Relaxed structures from a DFT study of Mg on Si's site at the perfect screw dislocation in SiC (F-43m)

They can include metastable forms and reference structures, such as a clean host or a free molecule. Learned potentials proposed many of the starting structures, and made any amorphous part.

The defect in the dipole's cell (C288MgSi287, charge +2), relaxed in r2SCAN:
576
Lattice="16.3671 -15.1168 1.5399 15.8743 15.1168 -1.5401 0 0 12.3218" pbc="T T T"
Si 23.155 7.877 -0.742
C 10.64 7.192 -0.577
C 21.362 7.274 -0.591
Si 10.641 5.305 -0.522
Si 12.422 7.829 -0.472
Si 19.552 10.427 -0.459
C 14.235 4.708 -0.386
C 19.582 4.764 -0.442
Si 16.006 5.36 -0.381
C 16 7.245 -0.415
Si 17.777 7.895 -0.442
C 12.42 9.717 -0.446
C 17.771 9.781 -0.4
Si 14.196 10.365 -0.371
Si 14.259 2.823 -0.273
C 14.176 12.252 -0.257
Si 15.941 12.911 -0.222
Si 17.88 0.345 -0.03
Si 31.341 0.306 0.025
C 15.882 14.797 -0.022
C 10.925 -0.392 0.053
C 21.496 -0.287 0.065
Si 4.424 0.368 0.073
C 19.792 -2.803 0.318
Si 10.879 -2.279 0.301
C 4.374 2.248 0.303
Si 21.577 -2.189 0.394
Si 27.678 2.805 0.377
C 9.13 -2.989 0.529
Si 6.147 2.867 0.507
Si 9.097 -4.815 0.607
C 25.87 2.298 0.557
C 6.144 4.755 0.585
C 23.4 -5.336 0.662
Si 24.067 5.355 0.709
C 24.064 7.235 0.746
C 7.285 -5.361 0.846
Si 7.938 5.338 0.814
C 7.943 7.232 0.767
Si 25.184 -4.73 0.88
C 25.154 -2.746 0.934
C 22.267 4.76 0.91
Si 9.735 7.833 0.913
Si 22.236 2.903 0.967
Si 20.462 7.911 0.985
C 20.461 9.798 1.035
Si 5.424 -2.135 1.148
C 8.272 -0.461 1.125
C 9.805 2.144 1.075
C 11.551 4.685 1.062
Si 13.329 5.327 1.128
Si 18.678 5.391 1.107
C 13.322 7.214 1.086
C 18.679 7.272 1.081
Si 15.1 7.861 1.125
Si 11.518 10.35 1.069
C 3.651 -2.799 1.203
Si 26.96 -2.215 1.174
C 20.487 2.256 1.21
Si 11.573 2.795 1.176
C 16.908 4.738 1.169
C 15.092 9.747 1.161
Si 16.867 10.399 1.166
C 15.163 2.194 1.304
Si 16.921 2.854 1.279
C 16.84 12.284 1.283
Si 9.948 0.266 1.466
Si 15.225 0.308 1.514
Si 20.514 0.393 1.489
C 13.477 -0.35 1.559
C 26.972 -0.367 1.646
C 5.319 -0.257 1.581
C 18.791 -0.289 1.55
Si 1.756 0.34 1.554
Si 28.705 0.303 1.586
C 15.406 -12.924 1.762
Si 17.176 -12.268 1.78
C 17.095 -2.83 1.773
Si 13.521 -2.236 1.752
Si 18.859 -2.179 1.792
C 28.617 2.182 1.842
Si 3.476 2.874 1.846
C 17.154 -10.38 1.886
Si 13.583 -9.783 1.929
Si 18.931 -9.737 1.946
Si 15.35 -7.254 1.926
C 15.341 -5.367 1.888
Si 17.115 -4.721 1.887
C 11.758 -2.887 1.857
C 11.8 -10.417 2.002
C 13.571 -7.898 1.963
C 18.927 -7.847 1.971
C 20.708 -5.318 2.019
Si 11.767 -4.77 1.964
Si 8.183 -2.247 2.015
Si 9.987 -7.28 2.13
Si 20.709 -7.214 2.067
C 9.987 -5.404 2.128
Si 22.498 -4.708 2.149
C 22.505 -2.789 2.063
Si 6.999 0.444 2.109
C 7.053 2.308 2.1
Si 25 2.857 2.133
C 24.964 4.732 2.205
Si 23.156 7.887 2.339
C 26.101 -5.389 2.441
Si 6.378 -4.692 2.448
C 23.18 2.259 2.435
C 8.858 4.698 2.427
C 6.387 -2.793 2.543
Si 8.859 2.803 2.495
Si 21.358 5.396 2.488
C 10.635 7.21 2.499
C 21.365 7.273 2.488
Si 24.296 -2.249 2.554
C 19.58 4.763 2.639
Si 10.643 5.315 2.555
Si 12.419 7.837 2.603
Si 17.776 7.892 2.638
C 12.411 9.731 2.626
Si 19.55 10.422 2.62
C 27.877 -2.864 2.719
Si 19.574 2.889 2.749
C 14.231 4.702 2.693
Si 16.004 5.356 2.699
C 15.999 7.241 2.664
C 17.77 9.776 2.68
Si 14.193 10.37 2.707
Si 2.732 -2.175 2.809
Si 29.654 -2.226 2.838
C 12.48 2.159 2.78
C 17.824 2.226 2.839
Si 14.25 2.815 2.807
C 14.17 12.257 2.823
Si 15.939 12.913 2.861
Si 12.534 0.279 3.047
Si 17.868 0.342 3.046
Si 23.026 0.541 2.954
C 10.733 -0.376 3.137
C 2.633 -0.293 3.062
C 16.131 -0.321 3.079
C 21.419 -0.259 3.099
C 29.63 -0.342 3.066
Si 31.373 0.316 3.097
Si 4.368 0.359 3.145
C 15.881 14.798 3.07
Si 26.094 0.313 3.172
C 18.076 -12.891 3.297
Si 14.516 -12.288 3.339
C 14.423 -2.864 3.307
Si 16.182 -2.208 3.276
C 14.484 -10.403 3.444
Si 16.261 -9.758 3.436
Si 14.441 -4.75 3.42
C 19.773 -2.8 3.401
Si 10.836 -2.251 3.381
C 4.372 2.249 3.384
Si 27.709 2.815 3.442
C 19.828 -10.358 3.493
C 16.249 -7.871 3.467
Si 12.674 -7.278 3.521
Si 18.027 -7.229 3.495
C 12.668 -5.396 3.49
C 18.018 -5.338 3.453
Si 19.795 -4.701 3.516
Si 21.542 -2.171 3.484
C 24.413 -0.449 3.492
Si 10.895 -9.789 3.588
Si 21.608 -9.731 3.631
C 10.89 -7.914 3.628
C 21.608 -7.847 3.639
C 9.047 -2.818 3.605
C 25.92 2.173 3.56
Si 6.136 2.92 3.598
C 23.406 -5.364 3.744
Si 9.066 -4.739 3.685
C 6.138 4.781 3.673
Si 23.4 -7.254 3.795
Si 24.062 5.368 3.792
C 7.943 7.228 3.85
C 24.058 7.244 3.83
C 7.28 -5.343 3.927
Si 7.94 5.34 3.897
Si 25.216 -4.818 3.967
C 25.248 -2.979 4.031
C 22.265 4.758 3.993
Si 9.737 7.822 4.013
Si 22.22 2.899 4.102
C 11.545 4.674 4.14
Si 20.457 7.908 4.064
C 20.454 9.79 4.116
Si 5.425 -2.157 4.226
C 9.785 2.116 4.178
C 16.906 4.737 4.249
Si 13.325 5.321 4.206
Si 18.675 5.39 4.188
C 13.319 7.21 4.16
C 18.676 7.27 4.161
Si 15.098 7.86 4.203
C 15.091 9.747 4.237
Si 11.52 10.334 4.166
Si 16.868 10.399 4.245
C 3.651 -2.81 4.282
Si 27.005 -2.268 4.279
C 20.47 2.25 4.297
Si 11.563 2.78 4.263
C 15.161 2.193 4.382
Si 16.919 2.853 4.359
C 16.842 12.286 4.362
C 13.473 -0.354 4.607
C 27.049 -0.382 4.572
C 5.26 -0.292 4.638
C 18.753 -0.292 4.626
Si 1.76 0.34 4.649
Si 15.218 0.306 4.574
Si 28.753 0.287 4.645
Si 6.98 0.416 4.628
Si 20.479 0.371 4.58
Si 9.902 0.241 4.724
C 15.419 -12.917 4.84
Si 13.514 -2.239 4.82
Si 17.185 -12.264 4.86
C 11.752 -2.893 4.914
C 17.083 -2.834 4.856
Si 18.841 -2.18 4.875
C 28.623 2.168 4.912
Si 3.476 2.873 4.931
C 17.158 -10.379 4.966
Si 13.585 -9.781 5.01
Si 18.933 -9.738 5.026
C 13.57 -7.898 5.046
Si 15.349 -7.255 5.008
C 15.338 -5.368 4.971
Si 11.764 -4.774 5.032
Si 17.11 -4.723 4.968
C 11.8 -10.421 5.082
C 18.925 -7.851 5.051
Si 20.706 -7.224 5.145
C 20.699 -5.333 5.096
C 22.486 -2.832 5.113
Si 9.983 -7.278 5.195
C 9.983 -5.404 5.178
Si 22.486 -4.729 5.218
C 24.388 -0.487 5.175
C 7.042 2.238 5.159
Si 24.969 2.819 5.198
Si 8.176 -2.299 5.273
C 24.965 4.704 5.262
Si 23.153 7.882 5.423
Si 6.368 -4.706 5.538
Si 24.296 -2.326 5.464
C 8.848 4.686 5.506
C 26.105 -5.412 5.553
C 6.368 -2.821 5.646
C 8.265 -0.47 5.613
C 23.154 2.236 5.56
Si 8.838 2.793 5.574
Si 10.64 5.299 5.637
Si 21.351 5.405 5.572
C 10.64 7.183 5.581
C 21.36 7.276 5.566
C 19.576 4.765 5.72
C 15.998 7.245 5.745
Si 12.422 7.821 5.685
Si 17.776 7.895 5.718
C 12.422 9.702 5.705
Si 19.551 10.427 5.701
C 27.878 -2.898 5.817
Si 19.571 2.889 5.832
C 14.233 4.708 5.774
Si 16.005 5.36 5.78
C 17.77 9.78 5.761
Si 14.194 10.36 5.788
Si 2.737 -2.17 5.889
Si 29.644 -2.241 5.928
C 12.498 2.163 5.862
C 17.818 2.226 5.923
Si 14.258 2.822 5.887
C 14.175 12.246 5.901
Si 15.939 12.908 5.94
Si 26.035 0.251 6.044
C 2.663 -0.287 6.15
C 21.358 -0.3 6.126
Si 12.618 0.279 6.127
Si 17.848 0.34 6.124
Si 23.076 0.418 6.119
C 15.878 14.793 6.144
C 10.926 -0.392 6.214
C 29.602 -0.356 6.155
C 16.106 -0.322 6.163
Si 31.352 0.307 6.187
Si 4.425 0.368 6.236
C 18.077 -12.891 6.381
Si 14.518 -12.291 6.418
C 14.409 -2.862 6.388
Si 16.17 -2.209 6.357
C 14.484 -10.408 6.523
Si 16.26 -9.76 6.516
C 16.247 -7.875 6.547
C 18.013 -5.345 6.533
Si 14.434 -4.749 6.5
C 19.763 -2.817 6.474
Si 10.879 -2.279 6.463
Si 21.53 -2.176 6.529
C 4.373 2.247 6.466
Si 27.69 2.786 6.505
C 19.828 -10.358 6.576
Si 12.668 -7.278 6.602
Si 18.024 -7.233 6.575
C 12.658 -5.393 6.571
Si 19.789 -4.71 6.593
C 25.895 2.119 6.599
Si 10.89 -9.794 6.664
Si 21.607 -9.727 6.722
C 10.88 -7.908 6.707
C 21.607 -7.843 6.723
C 9.13 -2.988 6.691
Si 6.146 2.864 6.67
C 6.141 4.75 6.747
C 23.399 -5.358 6.822
Si 9.096 -4.814 6.77
Si 23.4 -7.253 6.876
Si 24.065 5.356 6.867
C 7.94 7.218 6.928
C 24.064 7.237 6.909
C 7.284 -5.357 7.01
Si 25.191 -4.773 7.047
Si 7.936 5.33 6.976
C 25.178 -2.854 7.099
Si 22.245 2.934 7.138
C 22.259 4.787 7.072
Si 9.735 7.811 7.077
Si 20.46 7.915 7.145
C 9.804 2.143 7.237
C 11.55 4.683 7.224
C 13.32 7.211 7.248
C 18.678 7.275 7.242
C 20.461 9.8 7.195
Si 11.522 10.314 7.228
Si 26.967 -2.268 7.345
Si 5.424 -2.135 7.31
C 8.273 -0.461 7.288
Si 11.573 2.794 7.339
C 16.906 4.739 7.331
Si 13.328 5.325 7.29
Si 18.676 5.394 7.268
Si 15.098 7.86 7.286
C 15.089 9.746 7.323
Si 16.865 10.397 7.328
C 3.651 -2.8 7.365
C 20.486 2.253 7.368
Si 16.919 2.855 7.442
C 16.837 12.282 7.445
C 15.162 2.194 7.468
C 26.866 -0.388 7.589
Si 9.949 0.266 7.628
Si 20.468 0.366 7.612
C 13.476 -0.351 7.725
C 5.319 -0.257 7.744
C 18.748 -0.296 7.705
Si 1.753 0.338 7.719
Si 15.222 0.309 7.679
Si 28.664 0.273 7.708
C 15.411 -12.924 7.923
Si 17.179 -12.268 7.943
C 17.081 -2.836 7.933
Si 13.519 -2.237 7.915
Si 18.84 -2.185 7.947
C 17.154 -10.382 8.047
C 15.335 -5.372 8.049
Si 17.108 -4.726 8.046
C 11.757 -2.888 8.02
C 28.594 2.155 7.989
Si 3.473 2.871 8.009
Si 13.578 -9.793 8.087
Si 18.93 -9.739 8.107
C 13.566 -7.906 8.124
C 18.923 -7.851 8.132
Si 15.346 -7.259 8.086
Si 11.766 -4.771 8.126
C 11.791 -10.441 8.156
Si 20.705 -7.22 8.226
C 20.701 -5.327 8.176
C 22.497 -2.809 8.195
Si 8.183 -2.247 8.177
Si 9.986 -7.281 8.292
C 9.987 -5.405 8.29
Si 22.489 -4.72 8.298
Si 6.999 0.443 8.274
C 7.052 2.307 8.262
Si 24.986 2.807 8.277
C 24.981 4.694 8.336
Si 23.103 0.456 8.529
Si 23.157 7.889 8.499
C 26.105 -5.429 8.605
Si 6.378 -4.69 8.61
Si 24.303 -2.307 8.648
C 23.172 2.312 8.625
C 8.857 4.695 8.59
Si 21.356 5.413 8.649
C 6.387 -2.792 8.706
Si 8.858 2.802 8.658
Si 10.643 5.311 8.72
C 10.635 7.203 8.667
C 21.363 7.285 8.65
C 19.581 4.769 8.798
C 15.998 7.242 8.827
Si 12.419 7.831 8.77
Si 17.775 7.893 8.8
C 12.41 9.718 8.796
C 17.769 9.777 8.841
Si 19.549 10.421 8.782
C 27.883 -2.931 8.857
C 12.48 2.16 8.944
Si 19.58 2.894 8.898
C 14.23 4.703 8.857
Si 16.003 5.357 8.862
Si 14.188 10.365 8.871
Si 2.73 -2.176 8.971
Si 29.639 -2.248 8.997
C 17.829 2.228 9.002
Si 14.25 2.816 8.971
C 14.161 12.253 8.986
Si 15.931 12.91 9.022
C 29.586 -0.361 9.201
C 2.63 -0.295 9.225
C 21.454 -0.252 9.184
Si 26.077 0.226 9.241
Si 12.535 0.279 9.212
Si 17.872 0.346 9.207
C 15.864 14.795 9.226
C 10.735 -0.375 9.3
C 16.136 -0.321 9.252
Si 31.342 0.305 9.254
Si 4.366 0.358 9.308
Si 16.185 -2.21 9.441
C 24.382 -0.517 9.41
C 18.072 -12.894 9.462
Si 14.5 -12.303 9.497
C 14.425 -2.865 9.471
C 19.769 -2.804 9.549
Si 10.837 -2.25 9.543
C 4.37 2.248 9.546
C 14.474 -10.416 9.603
Si 16.254 -9.765 9.596
C 16.243 -7.877 9.627
C 18.014 -5.341 9.613
Si 14.441 -4.752 9.581
Si 21.536 -2.159 9.599
Si 27.692 2.784 9.598
C 19.825 -10.362 9.655
Si 10.898 -9.804 9.742
Si 12.672 -7.284 9.682
Si 18.022 -7.233 9.655
C 12.668 -5.4 9.651
Si 19.791 -4.704 9.67
C 25.913 2.11 9.707
Si 21.605 -9.736 9.792
C 10.891 -7.925 9.786
C 21.603 -7.854 9.799
Si 9.067 -4.738 9.846
C 9.048 -2.818 9.766
Si 6.135 2.92 9.76
C 6.137 4.782 9.834
C 23.396 -5.379 9.899
Si 24.066 5.356 9.936
Si 23.394 -7.264 9.952
C 7.941 7.231 10.012
C 24.066 7.236 9.983
C 7.281 -5.341 10.089
Si 25.209 -4.847 10.119
Si 7.94 5.341 10.059
C 25.236 -3.022 10.159
Si 22.253 2.924 10.179
C 22.264 4.78 10.151
Si 9.734 7.825 10.178
Si 20.458 7.91 10.228
C 9.785 2.117 10.34
C 11.545 4.674 10.305
Si 18.678 5.39 10.348
C 13.32 7.211 10.328
C 18.677 7.271 10.323
C 20.455 9.791 10.279
Si 11.517 10.333 10.333
C 3.651 -2.811 10.443
Si 27.003 -2.337 10.401
Si 5.425 -2.157 10.388
C 20.495 2.271 10.443
Si 11.563 2.78 10.426
C 16.908 4.738 10.411
Si 13.326 5.322 10.37
Si 15.099 7.86 10.366
C 15.091 9.747 10.401
Si 16.867 10.4 10.407
C 15.165 2.194 10.545
Si 16.922 2.854 10.52
C 16.841 12.286 10.522
C 27.056 -0.52 10.564
Si 20.523 0.407 10.644
Si 15.224 0.308 10.742
C 13.478 -0.353 10.773
C 5.26 -0.292 10.8
C 18.807 -0.289 10.798
Si 1.75 0.338 10.808
Si 28.697 0.251 10.811
Si 6.981 0.416 10.787
C 24.18 -0.571 10.936
Si 9.902 0.242 10.886
C 15.398 -12.928 11.003
Si 17.171 -12.271 11.023
C 17.098 -2.829 11.019
Si 13.518 -2.238 10.983
Si 18.865 -2.182 11.035
C 17.15 -10.385 11.127
C 15.34 -5.369 11.132
Si 17.115 -4.722 11.129
C 11.755 -2.893 11.076
C 28.583 2.143 11.086
Si 3.473 2.873 11.091
C 11.793 -10.442 11.241
Si 13.577 -9.793 11.171
Si 18.928 -9.742 11.187
C 13.568 -7.906 11.207
C 18.92 -7.854 11.212
Si 15.348 -7.258 11.169
Si 11.765 -4.774 11.193
Si 20.702 -7.228 11.304
C 9.985 -5.405 11.338
C 20.693 -5.338 11.254
C 22.466 -2.849 11.262
C 7.043 2.239 11.32
Si 9.987 -7.282 11.352
Si 22.479 -4.739 11.371
Si 8.176 -2.299 11.433
Si 24.986 2.812 11.366
C 24.972 4.703 11.415
Si 24.274 -2.333 11.549
C 26.099 -5.404 11.72
Si 6.368 -4.705 11.698
Si 22.995 0.485 11.739
C 23.156 2.279 11.685
Si 8.838 2.796 11.735
C 8.849 4.691 11.668
Si 21.359 5.401 11.73
C 6.369 -2.821 11.807
C 8.265 -0.47 11.773
C 27.867 -2.9 11.986
Si 2.736 -2.17 12.049
C 12.499 2.164 12.023
Si 19.58 2.89 11.984
Si 29.637 -2.244 12.093
C 17.829 2.226 12.081
Mg 25.935 0.253 12.198
C 29.583 -0.357 12.321
C 2.661 -0.287 12.307
C 16.129 -0.318 12.325
Si 12.618 0.28 12.288
C 18.071 -12.893 12.541
C 14.418 -2.859 12.55
Si 16.183 -2.206 12.519
Si 14.493 -12.306 12.585
C 14.475 -10.417 12.685
C 19.827 -10.357 12.736
Si 16.254 -9.765 12.677
C 16.246 -7.876 12.708
Si 18.025 -7.232 12.736
C 12.661 -5.391 12.731
C 18.02 -5.339 12.695
Si 14.438 -4.747 12.661
Si 10.896 -9.795 12.824
Si 12.67 -7.277 12.763
Si 19.799 -4.704 12.755
Si 21.607 -9.723 12.882
C 10.883 -7.908 12.866
C 21.609 -7.837 12.884
Si 23.403 -7.242 13.037
